Computed values

- monoclinic ZrO2 in P21/c, Cl on O's site next to Nb on Zr's site, charge 0, spin 1, on the O site with 3 Zr at a mean 2.09 Å, about C1 symmetry, nucleus: O with 3 Zr at 2.14 to 2.29 Å and 1 Nb at 2.23 Å, 2.23 Å from the atom with the most spin: r2SCAN on HSE06 geometries (remark: in a test radical the isotropic part was over 25% off the all-electron value) isotropic part of the ¹⁷O hyperfine tensor -1.69 MHz, ¹⁷O dipolar hyperfine coupling T (A∥ = a_iso + 2T) 1.55 MHz
- α-Al2O3 in R-3c, Pt on Al's site, charge -2, spin 1/2, about C1 symmetry, nucleus: O with 3 Al at 1.79 to 1.88 Å and 1 Pt at 2.12 Å, 2.12 Å from the atom with the most spin: r2SCAN on HSE06 geometries (remark: this charge is never the stable one; in a test radical the isotropic part was over 25% off the all-electron value) isotropic part of the ¹⁷O hyperfine tensor -60.8 MHz, ¹⁷O dipolar hyperfine coupling T (A∥ = a_iso + 2T) -16.7 MHz
- baddeleyite-type HfO₂, complex formed by Sr replacing Hf and Ta replacing Hf (Sr_Hf–Ta_Hf), charge -2, spin 1/2, about C1 symmetry, nucleus: O with 1 Ta at 2.04 Å and 2 Hf at 2.06 to 2.12 Å, 2.04 Å from the atom with the most spin: PBEsol on HSE06 geometries isotropic part of the ¹⁷O hyperfine tensor 3.44 MHz, ¹⁷O dipolar hyperfine coupling T (A∥ = a_iso + 2T) -2.97 MHz, net spin within the atom's Voronoi cell 0.038 electrons
- bixbyite In2O3 in Ia-3, Al on In's site next to N on O's site, charge 0, spin 1/2, on the In site with 6 O at a mean 2.18 Å, about C1 symmetry, nucleus: O with 4 In at 2.16 to 2.24 Å, 2.97 Å from the atom with the most spin: DD-PBE0 on HSE06 geometries isotropic part of the ¹⁷O hyperfine tensor -3.81 MHz, ¹⁷O dipolar hyperfine coupling T (A∥ = a_iso + 2T) -4.60 MHz, e²qQ/h for ¹⁷O 2.11 MHz, net spin within the atom's Voronoi cell 0.023 electrons